Simulation summary

We ran optB88-vdW on rhombohedral TiMo [R-3m] and found that its formation energy is 0.14 eV/atom.
When orthorhombic YMn3Fe4O12 [Immm] is calculated with PBE+U, the formation energy is -2.08 eV/atom.
When orthorhombic Ba2CaTi3O9 [Cmm2] is calculated with MACE-MPA-0 (machine-learned potential), the formation energy is -3.23 eV/atom.
We ran PBEsol+D3(BJ) on orthorhombic Mg5Se4Te [Imm2] (remark: doubtful: it includes the strain energy of another functional's geometry) and found that its formation energy is -1.08 eV/atom.
When trigonal PdPt2 [P-3m1] is calculated with DFT (PBEsol), the formation energy is -0.03 eV/atom.
When PtCo3GeSi3 [Pm] is calculated with DFT (r2SCAN) (remark: doubtful: it includes the strain energy of another functional's geometry), the formation energy is -0.40 eV/atom.
We ran rVV10 on PbSiSb2 [R3m] and found that its formation energy is 0.27 eV/atom.
We ran SevenNet-0+D3(BJ) (machine-learned potential) on HgZn2O3 [R3] and found that its formation energy is -1.03 eV/atom.